Computed values

Crystal, Space group, System, Theory, Remark, Result
polar orthorhombic (Pca21) HfO2 with Gd on 12.5% of the cation sites and compensating vacancies on 3.12% of the O sites, -, "(111) film at +2% biaxial strain, one quasi-random Hf28Gd4O62 cell, lowest unconstrained path found for polarization reversal in 32 formula units", r2SCAN, not checked against measurements, energy barrier for polarization reversal 35.4 meV per formula unit
bare Ir(111), -, "band of the symmetric N-C stretch of CH3 bonded to N (one mode per cell) at the reacting site before the step NMe2* + H* → HNMe2 (earlier: HNMe2 dissociates at a bond to H), 1.0 nm² cell", r²SCAN+rVV10, -, average length of the stretching bonds 1.470 Å; bond-parallel Cartesian force constant k∥ between the two bonded atoms 17.5 eV/Å²
Al on Hf's site near the interface of amorphous HfO2 on amorphous Al2O3, -, "2.2 Å into the amorphous HfO2 from interface 2, at a site bonded to 6 O", HSE06, one site in one model; a metastable level; not converged with the cell's size; this method missed its lab check, 0/-1 trap level above the valence band edge of amorphous HfO₂ 1.34 eV; (0/-1) charge transition level below the CBM of amorphous HfO₂ 4.21 eV; 0/-1 trap level above the valence band edge of amorphous Al₂O₃ 1.09 eV; (0/-1) charge transition level below the CBM of amorphous Al₂O₃ 4.35 eV
W on Ga's site near the interface of amorphous Al2O3 on β-Ga2O3(-201), -, 7.0 Å into β-Ga₂O₃ from interface 1, TASK, one site in one model; shallow levels aren't counted, "lowest-formation-energy charge state, EF at VBM of β-Ga₂O₃ 3 e; most stable charge state q with Fermi level at the conduction-band minimum of β-Ga₂O₃ 0.00 e"
"vacancy-compensated Er-doped Pca2₁ HfO₂, Er on 6.25% of cation sites and vacancies on 1.56% of O sites", -, "(111) film with εxx = εyy = -2% in the film plane, one Hf₃₀Er₂O₆₃ SQS supercell, all polar units switched together via the tetragonal phase", r2SCAN, not checked against measurements, "energy barrier for polarization reversal 53.5 meV per formula unit; energy of the switched state relative to the initial state, with the dopant sites unchanged 17.9 meV per formula unit; c-axis spontaneous polarization, half the polarization change on switching 50.9 μC cm⁻²"
the reaction Si3H8* → SiH3SiH2SiH2* + H* on Si-terminated tetragonal MoSi2(112) precovered with 9.7 CO per nm², -, 1.24 nm² cell, harmonic transition-state theory on r²SCAN+rVV10//rev-vdW-DF2, "the same calculation in rev-vdW-DF2 missed its lab check on clean surfaces' barriers; the layer has a lower arrangement that the search missed; the surface itself rearranges; counts from the reactant's rearranged layer; the top may be too high, as its layer is in a higher form than the reactant's; may include a further rebuilding of the surface; any barrier to entering the layer is left out", log10 of the unblocked reaction probability per gas-surface encounter at 300 °C (no blocking by the layer) -17.1
the reaction Rh(EtCp)(CO)2* → Rh(cyclo[C(CHCH3)CHCHCHCH])(CO)2* + H* on Rh(111) precovered with 10.2 O per nm², -, 1.57 nm² cell, RPBE//rev-vdW-DF2, "the barrier may be far too high, as the path may not begin at the reactant's lowest pose", transition-state energy relative to the gas-phase reactant 1.95 eV; difference in gas-referenced transition-state energy between the covered and clean surfaces (covered − clean) 2.47 eV
monoclinic ZrO2, P21/c, "Ca on Zr's site next to N on O's site, charge +3, on the O site with 3 Zr at 2.05 to 2.16 Å, atom: Ca with 6 O at 2.15 to 2.35 Å, part of the defect", HSE06 ΔSCF on r²SCAN geometries, "such values missed their lab check, which had only other elements", Ca 2p core-level shift with respect to Ca_Zr in the -2 charge state 1.43 eV
the gas-phase protolysis TaBr4I + HI → TaBr3I2 + HBr, -, -, ωB97X-D3(BJ), -, molar reaction entropy ΔrS at T = 298 K and p = 1 bar -2.0 J/(mol K); ΔZPE of reaction 1.3 kJ/mol
monolayer HfSe2 on a polar monolayer of CuBiP2Se6, -, "√3×√3 on 1×1 cells, rotated by 30°, the polar layer strained to fit, the polar layer's dipole away from HfSe2, which lies on its side without the Cu", r²SCAN+rVV10, not checked against measurements, Eb 16.71 meV/Å²; van der Waals gap (distance between facing atomic planes) 3.210 Å; electric potential of the vacuum above relative to the vacuum below -0.368 V; Δne (polar layer → HfSe₂) 1.72 ×10¹² cm⁻²
TMS-functionalized α-cristobalite SiO₂(101) with 2.4 O-TMS and 2.4 OH per nm², -, "Cl atom (bonded to Sn; Cl-Sn 2.34 Å) of intact adsorbed SnCl4, surface concentration Γ = 0.61 nm⁻²", r²SCAN ΔSCF on r²SCAN+rVV10 geometries, not checked against measurements; one of several forms of this termination, "Cl 2p3/2 BE shift (reference: Cl attached to Sn in SnCl₄ vapor) -2.22 eV; initial-state component of the Cl 2p3/2 binding energy shift with respect to Cl bound to Sn in gaseous SnCl₄ -1.39 eV; Cl 2p3/2 BE shift due to final-state effects, referenced to Cl bound to Sn in SnCl₄ vapor -0.83 eV"
zinc-blende SiGe, F-43m, "P on Ge's site next to P on Si's site, an ordered alloy, charge +1, spin 1/2, about C3v symmetry, nucleus: Si with 4 Ge at 2.39 to 2.40 Å, 3.87 Å from the atom with the most spin, mean of 3 alike", r²SCAN on HSE06 geometries, "rough, as it's sensitive to the k-mesh; the isotropic part lacks core polarization", ²⁹Si a_iso -22.5 MHz; silicon-29 dipolar hyperfine coupling constant (A∥ − A_iso)/2 -1.70 MHz
CuCl(110) slab, -, "ligand transfer Cl* + HCOOH → HCOO* + HCl, which hands HCOO to a top Cu atom (originally bonded to 3 Cl), 1.60 nm^2 surface supercell", r²SCAN+rVV10, "the whole slab distorted, so it may not be the real surface", QTAIM charge of the reacting Cl atom in the transition state -0.43 e; QTAIM charge of the reacting H atom in the transition state 0.42 e; QTAIM charge of the reacting O atom in the transition state -1.25 e
monoclinic hafnium oxide, P2₁/c, "pair made of a tin dopant on a hafnium site and lithium at an interstitial site (Sn_Hf–Liᵢ), net magnetization 1 μB (q = 0), 0 μB (q = -1), metastable geometry for q = 0", HSE06, one charge is never the lowest (negative U); the host also self-traps holes; such energies were too low in their lab check, "vertical PL energy, valence band hole captured by the defect at q = -1 2.85 eV; vertical optical ionization energy, hole to the valence band, initial charge state 0 5.15 eV"
"gold adatom on a single layer of WSi₂N₄ in vacuum, with no substrate", -, -, r²SCAN+rVV10, not checked against measurements, binding energy of the free neutral atom to the sheet (positive if bound) 0.60 eV
amorphous InGaZnO_x (In/Ga/Zn molar ratio 1/1/4), -, "O atom (neighbours Zn at 1.99 Å (which has 4 O), In at 2.14 Å (6 O), In at 2.21 Å (5 O), In at 2.44 Å (6 O); 2.55 Å from the defect) at an O vacancy holding one H (charge -1; as H on metal; the missing O was bonded to 1 In and 2 Zn; nearest metals Zn at 1.6 Å, Zn at 1.8 Å, In at 1.8 Å, In at 2.8 Å and Zn at 2.8 Å)", LAK ΔSCF on r²SCAN geometries, "not checked against measurements; a learned potential made the glass; metals trap two of the electrons, and in HSE06 such forms are almost never as stable as charge +1; without the cell's charged background, about 0.2 eV higher per unit of positive charge", O 1s core-level binding energy shift relative to the O average in the defect-free film -0.75 eV